Simulation summary

At the r2SCAN level, Ni₅GeAs in P4/mmm shows a near-Fermi-level density of states (DOS, window half-width ≈ 0.2 eV) of 0.579 states/eV per atom.
At the r2SCAN level, niobium carbide (NbC₂) in P6/mmm (in the NbB₂ lattice) shows a near-Fermi-level density of states (DOS, window half-width ≈ 0.2 eV) of 0.494 states/eV per atom and a Fermi-surface average of v_F of 7.837 10⁵ m/s.
According to PBEsol, ErAgTe2 in P-421m (at 4 GPa) (remark: doubtful) has a near-Fermi-level density of states (DOS, window half-width ≈ 0.2 eV) of 1.617 states/eV per atom.
At the HSE06 level, the Fe-Cd compound Fe₅Cd in Cmmm (in the Fe₅Zn lattice) shows a near-Fermi-level density of states (DOS, window half-width ≈ 0.2 eV) of 0.392 states/eV per atom, an electron spin polarization in an energy window around E_F of -40.21 % and a largest local spin magnetic moment μ_spin of 3.054 μ_B.